Computed values

Crystal; Space group; Method; Calculated E_gap [eV]
Co₂MgO₄; Pmmn; PBE; 0.6
NiFe; R-3m; LDA (VWN); 0.0